We ran r²SCAN+rVV10+SOC on RbLaIn2Cl6 in R3 (+1.6% biaxial strain in the (10-10) plane, other dimensions held) (remark: doubtful: it relaxed to a cell whose proportions differ from the given one's by over 8%) and found that its energy relative to the unstrained structure is 1.341 meV atom⁻¹ and its mean biaxial stress (tension positive) is 0.396 GPa. We ran AM05 on aluminum niobate in I41md (+2.25% shear strain between [001] and [100]) and found that its energy relative to the unstrained structure is 1.763 meV atom⁻¹ and its shear stress component is 2.473 GPa. When Pt2SeS in Fmmm (-0.75% uniaxial strain along [100]) is calculated with OFR2, the energy relative to the unstrained structure is 0.508 meV atom⁻¹ and the stress along the uniaxial loading direction (positive for tension) is -0.989 GPa. We ran r2SCAN meta-GGA on cubic indium nitride (-3% biaxial strain in the (110) plane) and found that its energy relative to the unstrained structure is 21.91 meV atom⁻¹ and its mean biaxial stress (tension positive) is -7.477 GPa.